Calculated properties

formula & symmetry & system & theory & remark & result \\
\hline
hydroxylated α-cristobalite SiO2(101) (single silanols, 4.9 OH/nm²) & - & C atom (in C8H22HfN3; bonded to 3 H and C; one of 4 alike) of the adsorbed product of the step O-Hf(NEt2)3* + NH3 → O-Hf(NH2)(NEt2)2* + HNEt2 (earlier: Hf(NEt2)4 binds at O-H and loses NEt2 as HNEt2), coverage 0.61 × 10¹⁴ cm⁻² & HSE06 ΔSCF on r2SCAN+rVV10 geometries & its lab check passed, but had no case like this; the product may have lower forms & carbon 1s ionisation energy referred to the adsorbate-free surface's vacuum level after calibration against a single measured line 289.94 eV \\
BeTe & F-43m & extrinsic stacking fault on (111), repeated every 52 Å & TASK on r2SCAN geometries & not checked against measurements; a shift away from the gap comes only from the repetition & theoretical decrease in band gap -0.017 eV; ΔE_v relative to the perfect crystal 0.014 eV; E_CBM − E_CBM(perfect crystal) 0.032 eV \\
amorphous SiO2 with one OH group to six Si (modelled as Si36O75H6) & - & one HF molecule & transition-state theory on r2SCAN on r2SCAN+rVV10 geometries & not checked against measurements; the glass is a bond-switching model; may hold only below about 10^1 Pa; uncertain by an order of magnitude or more; a real film may be far more permeable; in some cells a lower path may be missing & median log10 gas permeability over 5 cells (mol·m⁻¹·s⁻¹·Pa⁻¹, dilute limit, 25 °C) -17.9 \\
cleavage of the TaBr–Cl bond in gas-phase TaClBr & - & - & CCSD(T)//ωB97X-D3(BJ) & not checked against measurements; includes a large, rough spin-orbit shift; a ground state's spin is unsure & energy required to break the bond at T = 0 K 5.05 eV \\
amorphous oxide with a metal composition of In:Ga:Zn = 10:1:1 & - & O atom (neighbours In at 2.17 Å (which has 6 O), In at 2.18 Å (5 O), In at 2.33 Å (7 O), In at 2.59 Å (6 O)), pristine structure from quench run 2, 1 eV line broadening, absolute energy scale set by the measured peak of ZnO & LAK with a full core hole on r2SCAN geometries & not checked against measurements; a learned potential made the glass & σ_peak (O K-edge absorption, 1st of 3 peaks) 1.16 Mb; oxygen K-edge photoabsorption cross section at peak 2 of 3 0.73 Mb; O K-edge NEXAFS cross section at the 3rd of 3 maxima 0.50 Mb \\
amorphous sp²-bonded BN & - & one NH3 molecule, at one cell's bottleneck, in a ring of 9 B and 9 N atoms, centred 2.48 Å from the nearest atom of the undisturbed glass, closest contact H to N 1.96 Å & transition-state theory on r2SCAN+rVV10 & not checked against measurements; the glass is a bond-switching model; may hold only below about 10^-11 Pa; for the intact gas, which may also react with the glass; the barrier is only a lower bound for its path; one of the path's saddles is unconfirmed, so the barrier may be too low; a lower path may be missing; uncertain by an order of magnitude or more; a real film may be far more permeable & decadic logarithm of the gas permeability coefficient in mol·m⁻¹·s⁻¹·Pa⁻¹ for that cell at infinite dilution and 25 °C -24.8 \\
TiN(100), starting from the clean surface, with 1.4 N per nm² each exchanged for 3 F & - & cell area 0.71 nm² & r2SCAN+rVV10 & - & initial mean Bader charge of surface Ti later bonded to 1 added F 1.82 e; avg. Bader partial charge, surface Ti carrying 1 added F, after modification 1.81 e; d_bb(Ti–N), mean over intact back bonds, before modification, surface Ti bonded to 1 added F 2.095 Å; average length of the unbroken Ti–N back bonds after surface modification, for surface Ti atoms with 1 added F attached 2.055 Å \\
the reaction SiH4* + Cl* → SiH3* + HCl* on Si-terminated ZrSi2(021) (axes c < a < b) & - & - & RPBE//rev-vdW-DF2 & probably too high; only an estimate, as no saddle converged & activation energy E_a (reference: reactants adsorbed separately) 1.53 eV \\
Ga2O3 in the amorphous phase & - & Ga atom (bonded to 5 O; 3.57 Å from the defect) at an O vacancy (charge 0; the missing O was bonded to 3 Ga; nearest metals Ga at 1.5 Å, Ga at 1.7 Å, Ga at 2.2 Å, Ga at 3.3 Å and Ga at 3.5 Å) & LAK on r2SCAN geometries & such values missed their lab check; a learned potential made the glass & C_Q(⁷¹Ga) 8.2 MHz \\
TiN(001)/m-HfO2(010)/TiN(001) stack & - & O vacancy (2.0 Å into the monoclinic HfO2(010) from the electrode's outer plane; nearest its centre are Hf at 1.7 Å, Hf at 1.8 Å and O at 2.0 Å) in a stack & PBEsol on r2SCAN geometries & atoms' shifts narrowly missed their lab check; one small model of the interface; the stack has a lower, rebuilt form & defect-induced initial-state O 1s core-level shift for one atom 3.0 Å from the defect center 0.14 eV; defect-induced initial-state O 1s core-level shift for one atom 3.2 Å from the defect center -0.06 eV; defect-induced initial-state O 1s core-level shift for one atom 3.3 Å from the defect center -0.02 eV; defect-induced initial-state Ti 2p core-level shift for one atom 3.5 Å from the defect center -0.06 eV; defect-induced initial-state Ti 2p core-level shift for one atom 3.6 Å from the defect center -0.02 eV \\
gas-phase reaction Pb(NEt2)2 → Pb(NHEt)(NEt2) + C2H4 & - & - & transition-state theory on PBE0-D3(BJ) & not checked against measurements & decadic logarithm of k∞ in s⁻¹ at a temperature of 200 °C -12.5; decadic logarithm of k∞ in s⁻¹ at a temperature of 300 °C -8.0; decadic logarithm of k∞ in s⁻¹ at a temperature of 400 °C -4.8 \\
Si & Fd-3m, no. 227 & Sn substituting for Si at an undissociated 60° dislocation, Burgers vector 1/2⟨110⟩, line along ⟨110⟩, glide plane (111), core structure: glide set, with a 5/7 ring and its core atoms paired along the line, one defect per 15.4 Å of line & DFT-r2SCAN & - & shortest bond length of Sn at the dislocation core in the 0 charge state 2.57 Å; net atomic charge of Sn at the dislocation core from Löwdin population analysis, charge state 0 0.16 e; separation between the most favourable binding site and the centre of the dislocation core in charge state 0 3.7 Å; excess Voronoi volume, in the undecorated dislocation core, of the lowest-energy site for defect charge 0 13.2 % \\
reaction GeH(GeH3)⁺(g) → Ge(GeH3)(g) + H⁺(g) & - & - & ωB97M-V//ωB97X-D3(BJ) & not checked against measurements & dissociation energy at 0 K 8.17 eV \\
bond scission of adsorbed HCOOH that gives COOH* and H* on ruthenium (0001) & - & - & harmonic transition-state theory on rev-vdW-DF2 & this method missed its lab check on barriers & decadic logarithm of the forward rate coefficient in s⁻¹ at 200 °C 10.9; decadic logarithm of the forward rate coefficient in s⁻¹ at 300 °C 11.1; decadic logarithm of the forward rate coefficient in s⁻¹ at 400 °C 11.3; base-10 logarithm of the per-site reverse rate constant in s⁻¹ at 300 °C and unit coverages 4.3; reactive sticking coefficient at 300 °C (log10) 0.0 \\
In substitutional at the Si site of freestanding single-layer MoSi2N4 & - & - & rev-vdW-DF2 & an unsure charge correction; such values missed their lab check & double acceptor level (-/2-) above E_v 2.36 eV; double acceptor level (-/2-) below E_c -0.59 eV; vacuum-aligned ε(-1/-2) -3.22 eV \\
monoclinic (P21/c) ZrO2 with Er on 6.25% of the cation sites and compensating vacancies on 1.56% of the O sites & - & stress-free, one quasi-random Zr30Er2O63 cell & r2SCAN+rVV10 & not checked against measurements & average ion-clamped dielectric constant ε_∞ 4.79 \\